DFT results

Within rev-vdW-DF2//r²SCAN+rVV10, the reaction OH* + ethanedithiol → C2H5S2* + H2O (ethanedithiol = 1,2-ethanedithiol) on a-SiO2 with an OH site density of 4.1 sites/nm² (lateral cell area: 1.45 nm²) (remark: not checked against measurements; one patch of a glass that a learned potential made; the slab has a lower form) is found to have a ΔE, separated reactants → adsorbed products of -0.25 eV, a reaction energy from the separated reactants to the separated products of 0.38 eV, a reaction energy including product desorption, relative to the separated reactants, with the surface annealed of 0.23 eV and an energy cost of desorbing the volatile by-product of 0.64 eV.

The band of the scissor of NH2 bonded to Si (one mode per cell) at the reacting site after the step N-H* + SiMe3Cl → N-SiMe2Cl* + CH4 on β-Si3N4(0001) with surface densities of 6.0 nm⁻² for NH2 and 6.0 nm⁻² for NH (lateral cell size 1.5 nm²) was studied in DFT (PBEsol) (remark: such values missed their lab check in r2SCAN+rVV10; the product may have lower forms), where its band position (harmonic approximation) equals 1453 cm^-1.

Within PBE0-D3(BJ)//ωB97X-D3(BJ), the production of OH⁻ plus HOPHO by dissociative attachment of a free electron to vapor-phase H3PO3 (parent molecule: phosphonic acid) (remark: not checked against measurements) is found to have an Eth (thermochemical, 0 K) of 3.30 eV.

Within rev-vdW-DF2, an ordered monolayer of the carboxylic acid C5H10O2 (R-COOH → RCOO* + ½ H2, R = butyl) on clean Co(0001) (remark: not checked against measurements; a small difference, which magnifies errors) is found to have a differential reaction energy per molecule from 3.81 to 4.76 molecules/nm² (negative = favorable) of -1.4 eV and a differential reaction energy per molecule from 4.76 to 5.44 molecules/nm² (negative = favorable) of -0.7 eV.

the reaction Al(N(CH3)2)3* + Ti(N(CH3)2)2Cl2* → Al(N(CH3)2)3Cl* + Ti(N(CH3)2)2Cl* on Al-terminated Al3Ti(110) was studied in r²SCAN+rVV10//rev-vdW-DF2 (remark: the same calculation in rev-vdW-DF2 missed its lab check; close to its periodic image, so may depend on the cell's size; a much lower path may exist), where its ΔE‡ from the separately adsorbed reactants equals 1.54 eV.

monolayer CdBr2 on monolayer InSe (parallel, AbbA CaB stacking) (bottom-up stacking notation, uppercase anions, strained into a commensurate 1×1 cell) was studied in rev-vdW-DF2 (remark: not checked against measurements; sensitive to the choice of valence shells), where its ΔE relative to the AbbA BcA configuration equals -0.59 meV per unit cell and its vdW gap d_vdW (atomic plane to atomic plane) equals 3.096 Å.

Within r2SCAN meta-GGA, an O vacancy near an interface of the Hf0.5Zr0.5O2/SiO2/Si(001) stack (0.1 Å into the amorphous Hf0.5Zr0.5O2 from interface 3, the second interface of SiO2 with Hf0.5Zr0.5O2, at a site bonded to 1 Si + 1 Zr) (remark: one site in one model; a lower structure may be missing; the same calculation in HSE06 missed its lab check) is found to have a U_eff (q = +1) of -1.58 eV.

an isolated Mg⁰–Zr⁰ atom pair (lowest-energy state found, classical scattering from the repulsive branch, as a function of c.m. collision energy) was studied in scalar-relativistic PBE0 (remark: not checked against measurements), where its MTCS at 100 eV equals 3.72 Å², its MTCS at 300 eV equals 2.04 Å², its MTCS at 1000 eV equals 0.992 Å² and its MTCS at 3000 eV equals 0.462 Å².

Within ωB97M-V/SMD//B3LYP-D4, the second transition state in the aqueous cleavage of the Ge-N bond of Ge(OH)3-NHGe(OH)3 (a cluster model of the oxidised surface of a nitride of Ge) by F⁻ (3 further explicit waters, etchant at 1 mol/L, associative path; at this point: H transfer) is found to have a WBI(Ge–N_leaving) of 0.51, an IAO net charge q(Ge) of the central atom of 1.73 e and a q_IAO(leaving N) of -0.97 e.

Within a collision-limit estimate on ωB97M(2)//PBE0-D3(BJ), the gas-phase reaction [ZnHCl]2 → 2 ZnHCl (remark: not checked against measurements) is found to have an upper limit of log10 k∞ (k∞ in s⁻¹) at 200 °C of 8.2, an upper limit of log10 k∞ (k∞ in s⁻¹) at 300 °C of 9.6 and an upper limit of log10 k∞ (k∞ in s⁻¹) at 400 °C of 10.6.

Within r²SCAN on r²SCAN+rVV10 geometries, a surface Cu atom (bonded to 9 Cu, and to C of the adsorbate; 0.1 Å above the adsorbate-free surface's top heavy atom; one of 2 alike) beside intact adsorbed CoCp(CO)2 on clean Cu(111) (surface concentration Γ = 1.14 nm⁻²) is found to have a net Bader charge of the copper atom in the ground state of 0.07 e, an atoms-in-molecules (AIM) charge on Cu with the core vacancy present and its charge counted of 0.55 e and a peak-to-peak variation of the initial-state copper 2p3/2 shift among like atoms of 0.07 eV.

Within r²SCAN+rVV10//rev-vdW-DF2, atomic hydrogen on the (0001) surface of ruthenium precovered with 1.9 ethylcyclopentadienyl groups per square nanometer (simulation cell of 1.59 nm² in the surface plane) (remark: the same calculation in rev-vdW-DF2 missed its lab check on clean surfaces) is found to have an energy of formation from H2(g) of -0.72 eV.

the reaction GeH2(GeH3)(g) → GeH2(g) + GeH3(g) was studied in PBE0-D3(BJ)//ωB97X-D3(BJ) (remark: not checked against measurements), where its ΔE_diss(0 K) equals 2.02 eV.

Within r²SCAN + SOC, Zr3O [R-3c] (r2SCAN structure) is found to have a ballistic conductance per unit area across the (0001) plane of 0.296 ×10¹⁵ S/m², a ballistic conductance per unit area across the (10-10) plane of 0.169 ×10¹⁵ S/m², a ballistic conductance per unit area across the (11-20) plane of 0.168 ×10¹⁵ S/m² and a ballistic conductance per unit area across the (10-11) plane of 0.186 ×10¹⁵ S/m².

aqueous [Fe(NH3)2(OH)(H2O)3]²⁺ (octahedral, sextet) was studied in ωB97M-V/SMD//B3LYP-D4 with no outer waters, where its Fe–NH3 Wiberg bond index equals 0.29, its Wiberg index W_Fe–OH equals 0.69, its smallest Wiberg bond order among the Fe–OH2 bonds equals 0.15 and its Fe–H₂O Wiberg bond order (highest value) equals 0.19.

the formation of H⁺ and BH2(CO) by cleavage of the rearranged molecular ion BH3(CO)⁺ in the gas phase was studied in ωB97M-V//ωB97X-D3(BJ) (remark: not checked against measurements), where its E_diss at 0 K equals 6.20 eV.